Relaxed structures from a DFT study of an N vacancy near the interface of Si3N4 on the polar faces of Al0.25Ga0.75N

They can include metastable forms and reference structures, such as a clean host or a free molecule. Learned potentials proposed many of the starting structures, and made any amorphous part.

A reaction's end (Al20Ga55H23N145Si50, charge +1), relaxed in r2SCAN:
293
Lattice="11.4786 0 0 -0.4415 11.4701 0 -0.3003 -0.2072 23.7841" pbc="T T T"
H 7.256 10.312 0.012
N 10.194 1.2 0.472
N 0.028 6.618 0.573
N 9.17 4.404 0.683
N 6.986 1.975 0.769
N 3.835 2.713 0.825
N 0.747 3.514 0.844
N 6.085 5.023 0.765
N 2.116 8.891 0.841
N 10.555 9.675 0.819
N 4.295 11.08 0.763
N 1.63 0.412 0.93
N 3.093 5.801 0.927
N 8.297 7.367 0.913
N 5.235 8.039 0.904
N 7.461 10.417 0.995
Ga 8.731 2.492 1.25
Ga 10.127 7.859 1.35
Al 9.242 10.963 1.312
Ga 6.531 0.275 1.423
Ga 3.35 0.892 1.434
Al 0.401 1.671 1.36
Ga 5.688 3.183 1.401
Ga 10.943 4.856 1.421
Al 4.753 6.266 1.448
Ga 1.79 7.044 1.391
Al 0.832 10.185 1.412
Ga 2.58 4.095 1.459
Ga 7.829 5.569 1.451
Ga 6.977 8.627 1.541
Ga 3.893 9.329 1.491
N 9.218 10.932 3.227
N 0.352 1.747 3.271
N 8.782 2.509 3.251
N 10.957 4.837 3.323
N 10.093 7.837 3.299
N 0.852 10.072 3.32
N 6.519 0.201 3.365
N 3.482 0.95 3.377
N 5.656 3.315 3.353
N 2.57 4.052 3.402
N 7.817 5.542 3.368
N 4.814 6.323 3.368
N 1.729 7.105 3.376
N 6.939 8.607 3.446
N 3.888 9.317 3.414
Ga 1.677 0.438 3.923
Ga 10.09 1.235 3.942
Ga 6.989 2.006 3.934
Al 3.035 5.822 3.934
Ga 10.539 9.646 3.933
Ga 3.896 2.747 3.988
Ga 0.8 3.509 3.971
Ga 9.192 4.279 3.958
Al 6.078 5.051 3.974
Ga -0.041 6.603 3.998
Ga 8.321 7.338 3.982
Al 5.206 8.073 4.012
Al 2.129 8.852 3.997
Ga 7.446 10.428 3.968
Ga 4.335 11.138 4.032
N 1.685 0.452 5.892
N 10.088 1.22 5.893
N 6.978 1.95 5.901
N 3.886 2.743 5.928
N 0.767 3.537 5.922
N 9.243 4.293 5.904
N 6.096 5.037 5.858
N 2.989 5.837 5.854
N -0.04 6.552 5.945
N 8.325 7.354 5.915
N 5.18 8.123 5.891
N 2.154 8.846 5.897
N 10.527 9.645 5.883
N 7.412 10.448 5.918
N 4.359 11.122 5.982
Al 6.537 0.205 6.531
Ga 8.752 2.49 6.513
Ga 5.66 3.252 6.533
Ga 2.562 4.043 6.526
Al 10.974 4.795 6.524
Ga 7.862 5.551 6.498
Ga 4.765 6.315 6.519
Al 1.712 7.09 6.496
Ga 10.103 7.867 6.534
Ga 6.964 8.637 6.505
Al 3.882 9.359 6.525
Ga 9.2 10.909 6.542
Ga 3.444 0.956 6.562
Ga 0.377 1.73 6.558
Ga 0.822 10.138 6.551
N 6.525 0.206 8.435
N 10.984 4.784 8.421
N 7.815 5.546 8.433
N 1.715 7.09 8.386
N 6.931 8.617 8.449
N 3.908 9.322 8.416
N 3.412 0.992 8.525
N 0.41 1.691 8.528
N 8.748 2.492 8.454
N 5.622 3.274 8.49
N 2.603 3.998 8.486
N 4.816 6.31 8.479
N 10.094 7.902 8.477
N 0.835 10.184 8.526
N 9.2 10.907 8.494
Ga 9.189 4.303 9.021
Al 6.094 5.024 9.047
Ga -0.049 6.597 9.029
Ga 8.3 7.353 9.013
Al 5.208 8.085 9.033
Ga 10.081 1.228 9.107
Ga 6.971 1.988 9.089
Al 3.89 2.746 9.099
Ga 0.833 3.507 9.129
Ga 3.011 5.807 9.089
Ga 2.141 8.851 9.116
Ga 7.416 10.399 9.083
Ga 4.298 11.126 9.063
Al 1.709 0.445 9.17
Ga 10.546 9.686 9.186
N 9.184 4.303 10.944
N 6.112 4.992 10.941
N 8.323 7.373 10.925
N 5.188 8.084 10.924
N 3.896 2.75 10.999
N 2.954 5.833 11.038
N -0.029 6.638 10.958
N 7.417 10.398 11.045
N 4.248 11.041 11.008
N 1.68 0.445 11.102
N 10.067 1.29 11.052
N 7.031 1.967 11.063
N 0.81 3.486 11.132
N 2.16 8.799 11.092
N 10.541 9.747 11.208
Ga 10.956 4.856 11.51
Ga 6.452 0.154 11.585
Al 8.778 2.568 11.568
Ga 5.663 3.217 11.624
Ga 7.846 5.604 11.564
Ga 4.772 6.267 11.554
Ga 10.076 7.896 11.593
Ga 6.961 8.587 11.567
Al 3.907 9.264 11.608
Ga 3.47 0.961 11.709
Al 0.346 1.7 11.655
Al 1.662 7.059 11.68
Ga 9.117 11.023 11.746
Ga 2.599 4.045 11.766
Ga 0.917 10.11 11.865
H 0.25 1.5 13.243
H 3.757 1.118 13.299
N 6.076 -0.034 13.42
N 8.939 2.939 13.375
N 10.786 5.187 13.446
N 8.054 5.743 13.481
N 4.983 6.111 13.453
N 9.958 7.804 13.494
N 6.941 8.258 13.456
N 2.966 4.239 13.639
N 1.389 7.125 13.569
N 4.01 8.694 13.592
N 5.577 3.13 13.715
N 9.016 0.016 13.759
H -0.014 4.526 13.848
N 1.497 9.795 13.834
H 6.552 3.365 13.934
Si 9.137 4.553 13.92
Si 8.354 7.381 13.984
H 4.227 9.636 13.964
Si -0.238 6.831 14.087
Si 5.443 7.615 14.065
Si 4.566 4.641 14.189
H 0.448 2.63 14.268
Si 2.345 8.35 14.322
H 9.318 11.001 14.33
Si 5.578 1.308 14.435
Si 6.971 11.178 14.45
Si 8.826 1.716 14.546
N 0.573 3.34 15.008
N 7.246 1.372 15.122
Si 2.197 3.862 15.095
Si 0.783 10.469 15.162
N 1.547 0.644 15.483
N 10.54 10.696 15.484
N 9.21 4.319 15.593
N 3.384 2.697 15.698
N 8.404 7.766 15.706
N 4.654 0.388 15.795
N 10.085 1.838 15.758
N -0.4 6.786 15.848
N 5.591 7.696 15.779
N 6.689 10.165 15.761
N 4.722 4.831 15.924
Si 10.615 3.441 16.003
Si -0.102 0.816 16.127
N 2.751 8.095 16.103
Si 3.035 1.139 16.182
H 9.033 5.109 16.197
N 1.98 5.256 16.187
Si 7.002 8.555 16.282
Si 9.744 7.545 16.721
N 0.924 9.665 16.748
Si 5.325 10.764 16.733
Si 4.527 3.355 16.83
Si 4.335 8.186 16.834
H 6.387 2.043 16.877
Si 0.501 5.687 16.903
Si 3.484 5.461 17.001
Si 10.833 10.193 17.105
N -0.37 4.207 17.436
Si 1.651 8.389 17.532
N 5.683 2.357 17.555
H 2.723 10.58 17.64
H 6.872 6.024 17.7
N -0.216 0.3 17.844
N 2.492 1.461 17.78
N 10.065 8.913 17.804
N 9.448 6.402 17.94
N 6.856 0.102 18.008
N 3.497 4.074 18.039
N 4.017 6.785 17.954
N 7.06 8.764 18.003
H 3.237 10.756 18.147
H 1.951 0.729 18.217
N 0.735 6.917 18.251
H 8.781 2.226 18.564
Si 7.974 5.992 18.676
Si 7.37 10.359 18.73
Si 2.662 2.807 18.788
Si 10.131 3.941 18.907
Si 5.924 1.279 18.969
N 9.703 2.263 18.995
Si 10.65 6.618 19.149
Si 10.356 0.712 19.289
N 8.425 4.45 19.254
N 2.034 8.773 19.266
N 8.957 10.707 19.397
Si 10.07 9.33 19.532
Si 4.303 6.287 19.646
Si 6.514 8.132 19.573
N 4.975 -0.061 19.78
N 1.297 3.059 19.844
N -0.397 5.112 19.823
N 3.819 2.329 19.948
N 5.449 4.917 19.995
N 7.538 6.891 20.1
Si 1.679 7.283 20.073
N 4.9 7.934 20.119
N 6.414 2.48 20.197
N 2.586 5.852 20.201
N 9.969 7.778 20.179
N 6.641 9.76 20.174
N 2.143 0.34 20.346
Si 7.145 4.034 20.303
Si 1.699 10.091 20.432
Si 1.164 4.664 20.509
N -0.045 9.915 20.468
Si 3.779 0.768 20.624
Si 4.912 3.384 20.591
Si 4.792 9.745 20.665
Si 1.131 1.612 20.914
N 10.994 0.948 21.003
H -0.394 10.754 20.957
Si 8.735 7.377 21.321
H 0.193 8.272 21.478
N 3.133 9.878 21.51
N 0.722 7.399 21.554
Si 7.276 10.107 21.769
N 8.366 0.294 22.018
N 7.352 4.314 22.037
N 8.252 8.769 22.145
N 4.518 3.651 22.248
N 0.756 4.831 22.197
N 9.559 6.019 22.207
N 4.079 0.95 22.303
N 5.532 10.154 22.256
H 7.569 0.826 22.392
Si 9.807 1.259 22.389
N 1.676 2.306 22.396
N 10.112 3.042 22.37
H 5.486 6.14 22.386
Si -0.181 6.227 22.57
Si 8.957 4.397 22.7
Si 5.767 4.75 22.801
Si 4.046 10.837 22.804
Si 3.434 2.418 22.892
Si 0.37 3.344 22.911
H 1.888 8.659 23.604
H 10.195 9.441 23.579
H 7.942 7.306 23.686
H 4.964 7.887 23.667

A reaction's end (Al20Ga55H23N145Si50, charge +1), relaxed in r2SCAN:
293
Lattice="11.4786 0 0 -0.4415 11.4701 0 -0.3003 -0.2072 23.7841" pbc="T T T"
H 7.235 10.318 0.029
N 10.224 1.19 0.491
N 0.059 6.597 0.552
N 9.196 4.388 0.684
N 7.013 1.963 0.777
N 3.865 2.703 0.825
N 0.779 3.5 0.835
N 6.11 5.014 0.769
N 2.139 8.883 0.839
N 10.579 9.665 0.818
N 4.327 11.062 0.784
N 1.656 0.405 0.934
N 3.118 5.793 0.924
N 8.321 7.355 0.911
N 5.259 8.028 0.907
N 7.483 10.409 1.005
Ga 8.759 2.483 1.254
Ga 10.154 7.844 1.335
Al 9.265 10.952 1.313
Ga 6.556 0.268 1.441
Ga 3.377 0.883 1.432
Al 0.428 1.663 1.365
Ga 5.713 3.174 1.401
Ga 10.973 4.843 1.408
Ga 7.855 5.56 1.446
Al 4.776 6.257 1.446
Ga 1.811 7.033 1.38
Al 0.854 10.177 1.408
Ga 2.606 4.084 1.45
Ga 7.002 8.617 1.541
Ga 3.915 9.314 1.497
N 9.235 10.928 3.229
N 0.369 1.747 3.272
N 8.799 2.508 3.254
N 10.974 4.834 3.314
N 10.111 7.832 3.29
N 0.867 10.069 3.317
N 6.535 0.2 3.378
N 3.498 0.949 3.378
N 5.673 3.314 3.354
N 2.585 4.051 3.397
N 7.834 5.54 3.365
N 4.828 6.321 3.365
N 1.742 7.103 3.368
N 6.955 8.604 3.447
N 3.902 9.312 3.418
Ga 1.692 0.436 3.917
Ga 10.106 1.233 3.938
Ga 7.005 2.009 3.934
Al 3.048 5.823 3.926
Ga 10.555 9.641 3.927
Ga 3.91 2.749 3.981
Ga 0.814 3.51 3.967
Ga 9.209 4.281 3.952
Al 6.094 5.053 3.969
Ga -0.027 6.6 3.992
Ga 8.339 7.335 3.976
Al 5.221 8.071 4.008
Al 2.14 8.849 3.992
Ga 7.464 10.424 3.967
Ga 4.347 11.136 4.03
N 2.993 5.848 5.848
N 1.688 0.458 5.888
N 10.096 1.228 5.888
N 6.986 1.959 5.899
N 3.89 2.754 5.923
N 0.769 3.545 5.92
N 9.249 4.303 5.899
N 6.104 5.049 5.853
N -0.035 6.558 5.943
N 8.333 7.359 5.911
N 5.188 8.129 5.885
N 2.157 8.85 5.893
N 10.535 9.649 5.878
N 7.422 10.452 5.917
N 4.364 11.127 5.981
Al 6.545 0.212 6.516
Ga 3.446 0.966 6.547
Ga 8.762 2.502 6.502
Ga 5.666 3.266 6.519
Ga 2.562 4.057 6.514
Al 10.976 4.804 6.524
Ga 7.87 5.559 6.497
Ga 4.769 6.324 6.514
Al 1.713 7.097 6.495
Ga 10.107 7.873 6.533
Ga 6.97 8.639 6.497
Al 3.886 9.36 6.513
Ga 0.828 10.143 6.546
Ga 9.212 10.917 6.533
Ga 0.381 1.739 6.553
N 6.528 0.218 8.419
N 8.751 2.512 8.441
N 10.972 4.8 8.424
N 7.813 5.561 8.434
N 1.706 7.105 8.387
N 6.926 8.624 8.441
N 3.902 9.325 8.403
N 3.404 1.011 8.511
N 0.406 1.709 8.528
N 5.618 3.301 8.475
N 2.591 4.023 8.474
N 4.81 6.329 8.473
N 10.088 7.918 8.479
N 0.834 10.197 8.524
N 9.209 10.925 8.484
Ga 9.179 4.317 9.033
Al 6.088 5.051 9.041
Ga -0.058 6.611 9.034
Ga 8.295 7.367 9.019
Al 5.203 8.1 9.034
Ga 4.291 11.132 9.015
Ga 10.073 1.249 9.103
Ga 6.971 2.012 9.051
Al 3.881 2.774 9.063
Ga 0.824 3.529 9.124
Ga 3.007 5.828 9.087
Ga 2.136 8.864 9.118
Ga 7.427 10.403 9.05
Al 1.7 0.46 9.157
Ga 10.546 9.699 9.186
N 6.095 5.036 10.936
N 8.306 7.397 10.934
N 5.176 8.11 10.931
N 7.015 1.997 11.013
N 3.876 2.79 10.959
N 9.155 4.318 10.965
N 2.943 5.862 11.037
N -0.053 6.656 10.963
N 7.434 10.405 11.004
N 4.234 11.052 10.953
N 1.671 0.466 11.104
N 10.048 1.323 11.051
N 0.791 3.514 11.128
N 2.147 8.819 11.098
N 10.535 9.769 11.211
Ga 6.465 0.168 11.462
Ga 10.927 4.876 11.522
Ga 3.479 0.989 11.59
Al 0.331 1.728 11.647
Al 8.742 2.583 11.586
Ga 5.65 3.256 11.571
Ga 7.825 5.638 11.584
Ga 4.755 6.299 11.579
Ga 10.056 7.92 11.608
Ga 6.947 8.615 11.573
Al 3.893 9.29 11.616
Al 1.639 7.076 11.682
Ga 9.113 11.05 11.735
Ga 2.578 4.075 11.755
Ga 0.906 10.123 11.881
H 3.901 1.211 13.19
H 0.212 1.532 13.229
N 6.118 -0.011 13.273
N 8.791 2.942 13.42
N 10.703 5.2 13.451
N 7.996 5.799 13.511
N 4.959 6.148 13.494
N 9.923 7.835 13.508
N 6.908 8.342 13.484
N 5.541 3.149 13.621
N 2.928 4.277 13.628
N 1.343 7.121 13.564
N 3.968 8.718 13.603
N 8.98 0.044 13.741
H 6.514 3.352 13.874
H -0.102 4.536 13.861
Si 9.047 4.574 13.944
N 1.463 9.788 13.86
Si 8.318 7.442 14.03
H 4.147 9.646 14.023
Si -0.285 6.843 14.092
Si 5.409 7.669 14.098
Si 5.391 1.299 14.165
H 0.366 2.654 14.235
Si 4.541 4.642 14.178
Si 2.307 8.329 14.341
H 9.257 11.02 14.328
Si 6.921 11.12 14.362
Si 8.733 1.7 14.594
N 0.486 3.375 14.967
Si 2.114 3.887 15.065
N 7.107 1.297 15.181
Si 0.75 10.484 15.178
N 1.458 0.68 15.431
N 4.584 0.558 15.489
N 10.51 10.663 15.542
N 9.138 4.332 15.617
N 3.215 2.714 15.678
N 8.363 7.865 15.742
N 10.017 1.839 15.769
N 5.556 7.82 15.809
N 6.716 10.343 15.822
N 4.739 4.715 15.924
N -0.423 6.804 15.854
Si 3.002 1.111 16.04
Si 10.553 3.45 15.996
Si -0.167 0.81 16.137
N 2.7 8.027 16.1
H 9.014 5.137 16.216
N 1.965 5.221 16.22
Si 6.952 8.729 16.32
Si 6.18 0.293 16.613
Si 4.475 3.189 16.744
Si 9.724 7.596 16.737
N 1.011 9.767 16.8
Si 0.483 5.692 16.908
Si 4.25 7.956 16.888
Si 3.477 5.287 17.039
Si -0.594 10.217 17.167
H 6.586 2.58 17.341
N 5.694 2.085 17.44
N 11.075 4.202 17.423
Si 1.656 8.415 17.53
H 4.816 10.982 17.456
H 6.879 6.063 17.699
H 4.402 9.146 17.723
N 2.751 1.241 17.751
N -0.214 0.335 17.865
N 9.455 6.423 17.938
N 10.15 8.912 17.852
N 3.535 3.893 18.024
N 4.022 6.598 17.956
N 7.089 8.875 18.026
H 2.454 0.403 18.227
N 7.361 0.422 18.198
N 0.746 6.911 18.26
H 8.79 2.134 18.698
Si 7.988 6.003 18.668
Si 2.707 2.625 18.772
Si 7.498 10.424 18.805
Si 10.133 3.914 18.913
Si 6.107 1.193 19.097
N 9.729 2.252 19.08
N 8.423 4.449 19.232
Si 10.665 6.596 19.15
Si 10.404 0.702 19.343
N 2.079 8.744 19.259
N 9.079 10.659 19.511
Si 6.562 8.163 19.553
Si 10.163 9.301 19.593
Si 4.334 6.264 19.658
N 5.107 -0.08 19.843
N 1.314 2.976 19.79
N -0.37 5.079 19.806
N 3.81 2.29 20.022
N 5.468 4.912 20
Si 1.7 7.233 20.034
N 7.568 6.901 20.09
N 4.946 7.921 20.09
N 6.422 2.524 20.179
N 2.612 5.799 20.174
N 10.014 7.745 20.205
N 6.713 9.765 20.21
N 2.223 0.291 20.347
Si 7.154 4.069 20.313
Si 1.198 4.599 20.468
N 0.044 9.864 20.539
Si 1.777 10.045 20.452
Si 4.911 3.379 20.583
Si 3.86 0.721 20.654
Si 4.867 9.724 20.689
Si 1.195 1.564 20.916
N 11.065 0.908 21.049
H -0.307 10.708 21.017
Si 8.768 7.35 21.33
N 0.778 7.353 21.541
H 0.27 8.241 21.49
N 3.21 9.855 21.519
Si 7.338 10.073 21.808
N 8.415 0.268 22.05
N 7.378 4.319 22.042
N 4.552 3.638 22.25
N 0.791 4.786 22.163
N 9.595 5.981 22.197
N 8.298 8.725 22.184
N 4.137 0.919 22.334
N 5.591 10.107 22.299
Si 9.857 1.234 22.407
N 1.727 2.283 22.388
N 10.141 3.014 22.378
H 5.503 6.127 22.389
H 7.631 0.782 22.472
Si -0.137 6.189 22.543
Si 8.989 4.373 22.7
Si 5.791 4.739 22.807
Si 4.106 10.808 22.829
Si 3.476 2.397 22.888
Si 0.408 3.313 22.898
H 1.915 8.651 23.603
H 10.215 9.43 23.578
H 7.965 7.311 23.684
H 4.988 7.884 23.671

A reaction's end (Al20Ga55H23N145Si50, charge +1), relaxed in r2SCAN:
293
Lattice="11.4786 0 0 -0.4415 11.4701 0 -0.3003 -0.2072 23.7841" pbc="T T T"
H 7.26 10.311 0.012
N 10.196 1.2 0.472
N 0.029 6.617 0.573
N 9.172 4.404 0.683
N 6.988 1.974 0.77
N 3.837 2.713 0.825
N 0.748 3.514 0.845
N 6.087 5.023 0.765
N 2.118 8.891 0.842
N 10.557 9.674 0.819
N 4.296 11.08 0.764
N 1.631 0.412 0.931
N 3.095 5.801 0.928
N 8.299 7.366 0.913
N 5.237 8.039 0.904
N 7.463 10.416 0.996
Ga 8.733 2.492 1.251
Al 9.244 10.963 1.312
Ga 6.533 0.274 1.423
Ga 3.352 0.892 1.435
Al 0.403 1.671 1.361
Ga 5.69 3.182 1.401
Ga 10.945 4.855 1.421
Al 4.755 6.266 1.449
Ga 1.792 7.044 1.391
Ga 10.129 7.858 1.35
Al 0.834 10.185 1.412
Ga 2.582 4.094 1.459
Ga 7.83 5.569 1.451
Ga 6.979 8.627 1.542
Ga 3.895 9.329 1.491
N 9.22 10.932 3.228
N 0.354 1.747 3.271
N 8.784 2.509 3.251
N 10.959 4.836 3.323
N 10.095 7.837 3.299
N 0.854 10.072 3.321
N 6.521 0.201 3.365
N 3.484 0.95 3.377
N 5.658 3.315 3.354
N 2.572 4.051 3.402
N 7.819 5.542 3.369
N 4.816 6.322 3.368
N 1.731 7.105 3.376
N 6.941 8.607 3.447
N 3.89 9.316 3.414
Ga 1.679 0.438 3.924
Ga 10.092 1.235 3.943
Ga 6.991 2.006 3.935
Al 3.037 5.822 3.934
Ga 10.541 9.646 3.933
Ga 3.898 2.747 3.988
Ga 0.802 3.509 3.971
Ga 9.194 4.279 3.959
Al 6.08 5.051 3.974
Ga -0.039 6.603 3.998
Ga 8.323 7.338 3.982
Al 5.208 8.073 4.012
Al 2.131 8.852 3.997
Ga 7.448 10.428 3.968
Ga 4.337 11.138 4.032
N 1.687 0.452 5.892
N 10.091 1.22 5.893
N 6.981 1.95 5.901
N 3.889 2.743 5.929
N 0.769 3.536 5.923
N 9.245 4.293 5.905
N 6.098 5.036 5.858
N 2.991 5.837 5.855
N -0.038 6.552 5.946
N 8.327 7.354 5.915
N 5.182 8.123 5.891
N 2.156 8.846 5.898
N 10.529 9.645 5.883
N 7.414 10.448 5.919
N 4.361 11.122 5.983
Al 6.539 0.205 6.531
Ga 8.754 2.49 6.513
Ga 5.663 3.252 6.533
Ga 2.564 4.043 6.526
Al 10.976 4.795 6.524
Ga 7.864 5.551 6.499
Ga 4.767 6.314 6.52
Al 1.713 7.09 6.496
Ga 10.105 7.867 6.535
Ga 6.966 8.637 6.505
Al 3.885 9.359 6.525
Ga 9.203 10.909 6.543
Ga 3.446 0.956 6.563
Ga 0.379 1.729 6.559
Ga 0.824 10.138 6.552
N 6.527 0.206 8.435
N 10.986 4.784 8.421
N 7.817 5.546 8.434
N 1.717 7.09 8.386
N 6.933 8.617 8.449
N 3.91 9.322 8.416
N 3.414 0.992 8.526
N 0.413 1.691 8.529
N 8.75 2.492 8.454
N 5.624 3.275 8.49
N 2.605 3.998 8.486
N 4.818 6.31 8.479
N 10.096 7.903 8.477
N 0.837 10.184 8.527
N 9.202 10.908 8.494
Ga 9.191 4.303 9.021
Al 6.096 5.024 9.047
Ga -0.047 6.597 9.03
Ga 8.302 7.353 9.014
Al 5.21 8.085 9.033
Ga 10.083 1.228 9.107
Ga 6.973 1.988 9.089
Al 3.893 2.746 9.099
Ga 0.835 3.507 9.129
Ga 3.012 5.808 9.089
Ga 2.143 8.851 9.117
Ga 7.418 10.398 9.083
Ga 4.3 11.126 9.063
Al 1.712 0.446 9.171
Ga 10.549 9.686 9.187
N 9.186 4.303 10.945
N 6.114 4.992 10.941
N 8.325 7.373 10.925
N 5.19 8.085 10.924
N 3.898 2.75 10.999
N 2.955 5.834 11.038
N -0.027 6.638 10.958
N 7.42 10.398 11.045
N 4.25 11.041 11.008
N 1.683 0.446 11.104
N 10.069 1.29 11.052
N 7.033 1.966 11.063
N 0.812 3.486 11.132
N 2.162 8.8 11.093
N 10.543 9.748 11.208
Ga 10.958 4.856 11.511
Ga 6.455 0.153 11.585
Al 8.78 2.568 11.569
Ga 5.665 3.218 11.624
Ga 7.848 5.604 11.564
Ga 4.774 6.267 11.554
Ga 10.078 7.897 11.594
Ga 6.963 8.587 11.567
Al 3.909 9.265 11.609
Ga 3.474 0.962 11.709
Al 0.348 1.7 11.656
Al 1.664 7.06 11.68
Ga 9.119 11.023 11.746
Ga 2.601 4.045 11.766
Ga 0.919 10.111 11.866
H 0.253 1.502 13.244
H 3.77 1.121 13.301
N 6.078 -0.037 13.419
N 8.94 2.94 13.375
N 10.787 5.187 13.447
N 8.055 5.743 13.481
N 4.984 6.111 13.454
N 9.96 7.804 13.494
N 6.942 8.258 13.456
N 2.967 4.239 13.639
N 1.39 7.125 13.569
N 4.011 8.694 13.593
N 5.578 3.13 13.713
N 9.017 0.017 13.758
H -0.012 4.527 13.849
N 1.499 9.796 13.834
H 6.553 3.364 13.933
Si 9.138 4.553 13.92
Si 8.355 7.381 13.985
H 4.228 9.636 13.964
Si -0.237 6.831 14.087
Si 5.444 7.615 14.066
Si 4.567 4.641 14.188
H 0.45 2.628 14.27
Si 2.346 8.35 14.322
H 9.319 11.002 14.33
Si 5.575 1.305 14.432
Si 6.972 11.178 14.45
Si 8.826 1.716 14.546
N 0.574 3.339 15.009
N 7.244 1.372 15.12
Si 2.198 3.861 15.095
Si 0.783 10.469 15.162
N 1.548 0.643 15.483
N 10.54 10.696 15.483
N 9.21 4.319 15.593
N 3.386 2.696 15.698
N 8.405 7.765 15.706
N 4.654 0.386 15.796
N 10.085 1.838 15.758
N -0.399 6.786 15.848
N 5.592 7.697 15.779
N 6.692 10.165 15.761
N 4.724 4.83 15.924
Si 10.616 3.441 16.003
Si -0.102 0.816 16.127
N 2.751 8.095 16.104
Si 3.035 1.138 16.182
H 9.033 5.109 16.197
N 1.981 5.255 16.187
Si 7.003 8.555 16.283
Si 9.745 7.545 16.721
N 0.923 9.664 16.747
Si 5.327 10.763 16.733
Si 4.528 3.355 16.829
Si 4.336 8.186 16.835
H 6.386 2.041 16.876
Si 0.502 5.686 16.904
Si 3.486 5.461 17.001
Si 10.833 10.192 17.105
N -0.369 4.206 17.437
Si 1.651 8.389 17.532
N 5.684 2.356 17.555
H 2.711 10.589 17.645
H 6.873 6.024 17.701
N -0.216 0.299 17.844
N 2.492 1.462 17.779
N 10.065 8.913 17.805
N 9.45 6.401 17.94
N 6.857 0.101 18.008
N 3.499 4.073 18.039
N 4.018 6.785 17.954
N 7.062 8.764 18.004
H 3.245 10.739 18.14
H 1.946 0.732 18.216
N 0.736 6.916 18.251
H 8.785 2.226 18.559
Si 7.975 5.992 18.677
Si 7.371 10.359 18.731
Si 2.664 2.807 18.788
Si 10.132 3.941 18.907
Si 5.925 1.279 18.969
N 9.704 2.263 18.995
Si 10.651 6.618 19.15
Si 10.357 0.712 19.289
N 8.426 4.45 19.254
N 2.034 8.773 19.266
N 8.958 10.707 19.397
Si 10.071 9.33 19.532
Si 4.304 6.287 19.646
Si 6.516 8.132 19.574
N 4.976 -0.062 19.78
N 1.298 3.059 19.844
N -0.396 5.111 19.824
N 3.82 2.329 19.948
N 5.45 4.917 19.995
N 7.54 6.891 20.1
Si 1.681 7.283 20.074
N 4.901 7.934 20.119
N 6.415 2.48 20.197
N 2.588 5.852 20.201
N 9.97 7.778 20.179
N 6.642 9.76 20.174
N 2.144 0.339 20.346
Si 7.147 4.034 20.303
Si 1.7 10.091 20.432
Si 1.165 4.664 20.509
N -0.044 9.915 20.468
Si 3.78 0.767 20.624
Si 4.913 3.384 20.591
Si 4.793 9.745 20.665
Si 1.133 1.612 20.915
N 10.995 0.948 21.003
H -0.392 10.754 20.957
Si 8.737 7.376 21.321
H 0.194 8.272 21.479
N 3.134 9.878 21.509
N 0.724 7.399 21.555
Si 7.277 10.107 21.769
N 8.367 0.294 22.019
N 7.353 4.314 22.037
N 8.253 8.768 22.146
N 4.519 3.651 22.248
N 0.758 4.831 22.198
N 9.56 6.019 22.207
N 4.08 0.949 22.303
N 5.533 10.154 22.256
H 7.57 0.826 22.394
Si 9.808 1.259 22.389
N 1.677 2.306 22.396
N 10.113 3.041 22.371
H 5.488 6.139 22.386
Si -0.179 6.227 22.57
Si 8.958 4.396 22.7
Si 5.769 4.749 22.801
Si 4.048 10.836 22.804
Si 3.436 2.418 22.892
Si 0.372 3.344 22.911
H 1.891 8.659 23.605
H 10.197 9.441 23.579
H 7.944 7.306 23.686
H 4.966 7.887 23.668
